Computed values

the cubic ruthenium aluminide (111)/trigonal SrGeTeO6(11-22) interface was studied in r²SCAN+rVV10 with HSE06 band edges (remark: this method failed a lab check: a barrier's change between two metals on one substrate), where its Schottky barrier Φ_n equals 0.83 eV and its Schottky barrier Φ_p equals 4.42 eV.

Within r2SCAN, fluorine on an interstitial interface site of a TiSi(101) film on Si(001) (1.69×10¹⁴/cm²) (remark: another sort of site lies lower; an idealized interface; this method failed its lab check) is found to have an n-type SBH of 0.46 eV and a φ_B,p of 0.32 eV.

the nickel disilicide–boron phosphide (001) interface was studied in r²SCAN with HSE06 band edges (remark: this method failed a lab check: a barrier's change between two contacts on one III–V crystal; this method failed a lab check: a barrier's change between two nitrides or other such compounds on Si or Ge), where its Schottky barrier Φ_n equals 1.16 eV and its Schottky barrier Φ_p equals 0.78 eV.

Within r²SCAN with HSE06 band edges, the TaPd3–gallium phosphide (110) interface (remark: this method failed its lab check) is found to have a Schottky barrier Φ_n of 1.19 eV and a Schottky barrier Φ_p of 1.05 eV.

Within r²SCAN+rVV10 with HSE06 band edges, P213 CoSi(110) on I-42d CuAlTe2(110) (remark: this method failed a lab check: a barrier's change between two metals on one substrate) is found to have a Schottky barrier Φ_n of 1.45 eV and a Schottky barrier Φ_p of 0.66 eV.

the hexagonal AuSn(10-11)/tetragonal strontium hydride bromide (001) interface was studied in r²SCAN+rVV10 with HSE06 band edges (remark: this method failed a lab check: a barrier's change between two metals on one substrate), where its Schottky barrier Φ_n equals 2.35 eV and its Schottky barrier Φ_p equals 2.42 eV.

Pm-3m ErMg(100) on Pnma LaRhO3(100) was studied in r²SCAN+rVV10 with HSE06 band edges (remark: this method failed a lab check: a barrier's change between two metals on one substrate; 4f levels left out), where its Schottky barrier Φ_n equals 0.34 eV and its Schottky barrier Φ_p equals 1.81 eV.

Within r2SCAN, Ga in place of In at the interface of TiN(001) on InP(001) (1.43×10¹⁴ per cm²) (remark: the Fermi level reaches a band edge; an idealized interface; this method failed its lab check on Si and Ge) is found to have an n-type SBH of 0.05 eV and a φ_B,p of 0.98 eV.

Within r²SCAN with hybrid band edges, amorphous Si0.7Y0.3O1.13N0.48 on GaN (remark: a learned potential made the glass; this method failed a lab check: barrier for electrons) is found to have an electron barrier height of 2.838 eV.

copper(001) on top of baryte-type barium sulfate (100) was studied in r²SCAN+rVV10 with HSE06 band edges, where its Schottky barrier Φ_n equals 3.11 eV.

Within r²SCAN+rVV10 with HSE06 band edges, the cubic YAg(100)/orthorhombic praseodymium scandate (101) interface (remark: this method failed a lab check: a barrier's change between two metals on one substrate; 4f levels left out) is found to have a Schottky barrier Φ_n of 1.42 eV and a Schottky barrier Φ_p of 4.64 eV.

Ni3Sb on AlGaAs2(110) was studied in r²SCAN with HSE06 band edges (remark: this method failed its lab check), where its Schottky barrier Φ_n equals 0.86 eV and its Schottky barrier Φ_p equals 0.87 eV.

the hexagonal scandium diboride (0001)/monoclinic zinc diarsenide (010) interface was studied in r²SCAN+rVV10 with HSE06 band edges (remark: this method failed a lab check: a barrier's change between two metals on one substrate), where its Schottky barrier Φ_n equals 0.54 eV and its Schottky barrier Φ_p equals 0.34 eV.

the divanadium hydride–3C-SiC(100) interface was studied in r²SCAN with HSE06 band edges (remark: this method failed its lab check), where its Schottky barrier Φ_n equals 0.60 eV and its Schottky barrier Φ_p equals 1.62 eV.

Within r²SCAN+rVV10 with HSE06 band edges, the cubic palladium(111)/gallium selenide (0001) [P63/mmc] interface (remark: this method failed a lab check: a barrier's change between two metals on one substrate) is found to have a Schottky barrier Φ_n of 0.90 eV and a Schottky barrier Φ_p of 0.89 eV.

Within r²SCAN with HSE06 band edges, the HfGe–4H-SiC(0001) interface (remark: this method failed its lab check) is found to have a Schottky barrier Φ_n of 1.11 eV and a Schottky barrier Φ_p of 2.02 eV.

Within r²SCAN+rVV10 with HSE06 band edges, the cubic holmium arsenide (100)/orthorhombic Cu2CdSiSe4(010) interface (remark: this method failed a lab check: a barrier's change between two metals on one substrate; 4f levels left out) is found to have a Schottky barrier Φ_n of 0.31 eV and a Schottky barrier Φ_p of 1.26 eV.

Within r²SCAN+rVV10 with HSE06 band edges, Fm-3m Pd(111) on P-3m1 MgI2(0001) (remark: this method failed a lab check: a barrier's change between two metals on one substrate) is found to have a Schottky barrier Φ_n of 1.40 eV and a Schottky barrier Φ_p of 2.73 eV.

Within r²SCAN with HSE06 band edges, the palladium monosilicide–In2AsP(110) interface (remark: this method failed a lab check: a barrier's change between two contacts on one III–V crystal; this method failed a lab check: a barrier's change between two nitrides or other such compounds on Si or Ge) is found to have a Schottky barrier Φ_n of 0.00 eV and a Schottky barrier Φ_p of 0.75 eV.

Within r²SCAN+rVV10 with HSE06 band edges, the tetragonal Hf3Si2(110)/orthorhombic lead(II) oxide (100) interface (remark: this method failed a lab check: a barrier's change between two metals on one substrate) is found to have a Schottky barrier Φ_n of 0.84 eV and a Schottky barrier Φ_p of 2.06 eV.

the tetragonal molybdenum dioxide (101)/monoclinic tantalum pentoxide (100) interface was studied in r²SCAN+rVV10 with HSE06 band edges (remark: this method failed a lab check: a barrier's change between two metals on one substrate), where its Schottky barrier Φ_n equals 1.28 eV and its Schottky barrier Φ_p equals 3.41 eV.

Within r²SCAN with HSE06 band edges, the tungsten carbide–gallium antimonide (100) interface (remark: this method failed a lab check: a barrier's change between two contacts on one III–V crystal; this method failed a lab check: a barrier's change between two nitrides or other such compounds on Si or Ge) is found to have a Schottky barrier Φ_n of 0.42 eV and a Schottky barrier Φ_p of 0.12 eV.

the titanium aluminum carbide 312–aluminum arsenide (001) interface was studied in r²SCAN with HSE06 band edges (remark: this method failed its lab check), where its Schottky barrier Φ_n equals 0.70 eV and its Schottky barrier Φ_p equals 1.29 eV.

the tetragonal tantalum tetratelluride (100)/rhombohedral indium monoselenide (0001) interface was studied in r²SCAN+rVV10 with HSE06 band edges (remark: this method failed a lab check: a barrier's change between two metals on one substrate), where its Schottky barrier Φ_n equals 0.13 eV and its Schottky barrier Φ_p equals 1.00 eV.